{"formula": "BN", "sg": "F-43m", "xc": "r2SCAN-L", "calculated largest eigenvalue gap in the neighborhood of the Fermi level [eV]": 4.784, "calculated energy separation between the highest filled and lowest empty states [eV]": 4.784, "experiment": "band gap = 6.0 eV (cubic, uncertainty 0.5 eV, X-ray emission spectra)"}
{"formula": "CaCo2P2", "sg": "P3221", "case": "As substituting for P, 16.7% As", "xc": "PBE0", "remark": "doubtful", "calculated largest eigenvalue gap in the neighborhood of the Fermi level [eV]": 1.292, "calculated energy separation between the highest filled and lowest empty states [eV]": 1.292}
{"formula": "scheelite-type LuVO4", "sg": "I41/a", "case": "(101) surface, 9.0 Å film", "xc": "DFT-r2SCAN", "electron affinity [eV]": 3.10}
{"formula": "TiS2", "sg": "I41/amd", "case": "Fe substituting for Ti, 1 in 8", "xc": "PET-OMat-S (machine-learned potential)", "substitutional energy [eV]": 3.31}
{"formula": "CdF₆MgRb₂", "sg": "Fm-3m, cubic", "case": "cadmium-site copper, 1-in-4 replacement", "xc": "DFT-HSE06", "substitutional energy [eV]": 1.73}
{"formula": "(10-10)-oriented InPt₄Sc₃ surface", "sg": "R-3m, rhombohedral", "case": "4.0 Å thin film", "xc": "HSE12s", "remark": "doubtful: it includes the strain energy of another functional's geometry", "surface formation energy [J m⁻²]": 1.48}
{"formula": "NaRuBi2O6", "sg": "R3", "case": "N substituting for O (3-fold site), 1 in 18", "xc": "DFT-HSE06", "density of states within about 0.4 eV of the Fermi energy [states/eV per atom]": 0.212}
{"formula": "(10-10)-oriented AlGeO₃ surface", "sg": "P-31m, trigonal", "case": "8.4 Å thin film", "xc": "MS-PBEl", "electron affinity [eV]": 3.10}
{"formula": "GaGePt₂Y", "sg": "P4/nmm, tetragonal", "xc": "SevenNet-l3i5 (machine-learned potential)", "remark": "doubtful: it relaxed to a cell whose proportions differ from the given one's by over 8%", "Hill shear modulus [GPa]": 21.59, "Young's modulus (Voigt–Reuss–Hill average) [GPa]": 61.20, "elastic constant C11 [GPa]": 129.3, "elastic constant C12 [GPa]": 110.6, "elastic constant C13 [GPa]": 117.6, "elastic constant C33 [GPa]": 193.4}
{"formula": "Se₃Te₅Zn₈", "sg": "Cm, monoclinic", "case": "neutral antisite selenium on the tellurium sublattice (site 3 of 5), 32-atom supercell", "xc": "DFT-PBEsol", "mean outward NN displacement Δr around the defect [Å]": -0.120, "maximum host-atom displacement [Å]": 0.126}
{"formula": "(100)-oriented PRuSrZn surface", "sg": "P4/nmm, tetragonal", "case": "11.8 Å thin film", "xc": "vdW-DF-C09", "work function φ [eV]": 2.96}
{"formula": "FeGe₂", "sg": "P4₂/mnm, tetragonal", "xc": "DFT-PBEsol", "length of lattice vector a [Å]": 5.792, "cell length c [Å]": 2.912}